Calculated properties

CuAuAl2S4 (I-42m) / r2SCAN / copper phonon band centre: 111 1/cm / gold phonon band centre: 31 1/cm / aluminum phonon band centre: 314 1/cm / sulfur phonon band centre: 274 1/cm
CsCl-type YIr / r2SCAN / average phonon frequency ⟨ω⟩: 129 1/cm / θD (from mean phonon frequency): 248 K / largest phonon band gap: 0 1/cm / zero-point energy (ZPE): 24.0 meV/atom / isochoric specific heat capacity (298 K): 0.171 J g⁻¹ K⁻¹
orthopyroxene ZnSiO3 / r2SCAN / zinc phonon band centre: 178 1/cm / silicon phonon band centre: 590 1/cm / oxygen phonon band centre: 511 1/cm
TiPtSi (Pnma) / r2SCAN / average phonon frequency ⟨ω⟩: 232 1/cm / θD (from mean phonon frequency): 445 K / largest phonon band gap: 68 1/cm / zero-point energy (ZPE): 43.1 meV/atom / isochoric specific heat capacity (298 K): 0.245 J g⁻¹ K⁻¹
SrBr2 (Pnma) / r2SCAN+rVV10 / strontium phonon band centre: 110 1/cm / bromine phonon band centre: 96 1/cm
Hg4SeS3 (Pmn21) / r2SCAN+rVV10 / mercury phonon band centre: 55 1/cm / selenium phonon band centre: 146 1/cm / sulfur phonon band centre: 237 1/cm
LiMgAlF6 (P321) / r2SCAN / lithium phonon band centre: 362 1/cm / magnesium phonon band centre: 333 1/cm / aluminum phonon band centre: 468 1/cm / fluorine phonon band centre: 338 1/cm
K6IBr5 (C2/m) / r2SCAN+rVV10 / potassium phonon band centre: 112 1/cm / iodine phonon band centre: 64 1/cm / bromine phonon band centre: 75 1/cm
AlF3 (Cmcm) / r2SCAN / aluminum phonon band centre: 467 1/cm / fluorine phonon band centre: 362 1/cm
Cd2PCl2 (P21/c) / r2SCAN / cadmium phonon band centre: 90 1/cm / phosphorus phonon band centre: 313 1/cm / chlorine phonon band centre: 148 1/cm
Tl4HgI6 (P4/mnc) / r2SCAN+rVV10 / thallium phonon band centre: 37 1/cm / mercury phonon band centre: 51 1/cm / iodine phonon band centre: 67 1/cm
Aurivillius-phase SrBi2Ta2O9 (Cmc21) / r2SCAN / strontium phonon band centre: 144 1/cm / bismuth phonon band centre: 99 1/cm / tantalum phonon band centre: 183 1/cm / oxygen phonon band centre: 407 1/cm
NiPdO3 (R-3) / r2SCAN+U / nickel phonon band centre: 224 1/cm / palladium phonon band centre: 268 1/cm / oxygen phonon band centre: 482 1/cm
SmCrS3 (Pnma) / r2SCAN / samarium phonon band centre: 105 1/cm / chromium phonon band centre: 228 1/cm / sulfur phonon band centre: 255 1/cm
Rb2Li2SiO4 (P-1) / r2SCAN / rubidium phonon band centre: 89 1/cm / lithium phonon band centre: 452 1/cm / silicon phonon band centre: 573 1/cm / oxygen phonon band centre: 436 1/cm
CrNbS5 (P21/m) / r2SCAN+rVV10 / chromium phonon band centre: 204 1/cm / niobium phonon band centre: 212 1/cm / sulfur phonon band centre: 270 1/cm
Sr2ZnPtO6 (R-3) / r2SCAN / strontium phonon band centre: 121 1/cm / zinc phonon band centre: 173 1/cm / platinum phonon band centre: 194 1/cm / oxygen phonon band centre: 368 1/cm
pyrite-type GeN2 / r2SCAN / germanium phonon band centre: 272 1/cm / nitrogen phonon band centre: 672 1/cm
V3PN (Cmcm) / r2SCAN / vanadium phonon band centre: 238 1/cm / phosphorus phonon band centre: 353 1/cm / nitrogen phonon band centre: 541 1/cm
MnGa2TeO8 (Cmmm) / r2SCAN+U / manganese phonon band centre: 343 1/cm / gallium phonon band centre: 228 1/cm / tellurium phonon band centre: 261 1/cm / oxygen phonon band centre: 492 1/cm
Mn2PdO6 (C2/m) / r2SCAN+U+rVV10 / manganese phonon band centre: 331 1/cm / palladium phonon band centre: 271 1/cm / oxygen phonon band centre: 499 1/cm
MnAl6 (Cmcm) / r2SCAN / manganese phonon band centre: 242 1/cm / aluminum phonon band centre: 250 1/cm
Mg2Al2Se4S (P-3m1) / r2SCAN+rVV10 / magnesium phonon band centre: 226 1/cm / aluminum phonon band centre: 311 1/cm / selenium phonon band centre: 146 1/cm / sulfur phonon band centre: 206 1/cm
Ag3VTe4 (P-43m) / r2SCAN+rVV10 / silver phonon band centre: 100 1/cm / vanadium phonon band centre: 234 1/cm / tellurium phonon band centre: 113 1/cm
SnGe2Si (I-42d) / r2SCAN / tin phonon band centre: 134 1/cm / germanium phonon band centre: 182 1/cm / silicon phonon band centre: 324 1/cm
AgCuNiF6 (P-31c) / r2SCAN+U / silver phonon band centre: 107 1/cm / copper phonon band centre: 262 1/cm / nickel phonon band centre: 228 1/cm / fluorine phonon band centre: 285 1/cm
fergusonite LaNbO4 (C2/c) / r2SCAN / lanthanum phonon band centre: 138 1/cm / niobium phonon band centre: 260 1/cm / oxygen phonon band centre: 411 1/cm
PbCu3V2O8Cl2 (Ibam) / r2SCAN / lead phonon band centre: 63 1/cm / copper phonon band centre: 193 1/cm / vanadium phonon band centre: 410 1/cm / oxygen phonon band centre: 439 1/cm / chlorine phonon band centre: 134 1/cm
epsilon-Bi2O3 (Pccn) / r2SCAN / bismuth phonon band centre: 109 1/cm / oxygen phonon band centre: 380 1/cm
In2CrF6 (P-1) / r2SCAN+U / indium phonon band centre: 140 1/cm / chromium phonon band centre: 230 1/cm / fluorine phonon band centre: 270 1/cm
Ba2LuSbO6 (Fm-3m) / r2SCAN / barium phonon band centre: 103 1/cm / lutetium phonon band centre: 147 1/cm / antimony phonon band centre: 251 1/cm / oxygen phonon band centre: 390 1/cm
Sr3Cu2O5 (Immm) / r2SCAN / strontium phonon band centre: 151 1/cm / copper phonon band centre: 217 1/cm / oxygen phonon band centre: 354 1/cm